vdW-DF3-opt2 predicts that TaRe (Pm$\bar{3}$m, #221) (same cell size and shape as TaMn) has a density of states within about 0.2 eV of the Fermi level of 0.224 states/eV per atom and a mean Fermi velocity of 10.07 10⁵ m/s.
LDA gives Mn2FeZn (P4/mmm) a density of states within about 0.2 eV of the Fermi level of 0.972 states/eV per atom, a mean Fermi velocity of 1.676 10⁵ m/s, a spin polarisation near the Fermi level of 35.92 % and a largest spin moment on one atom of 2.594 μB.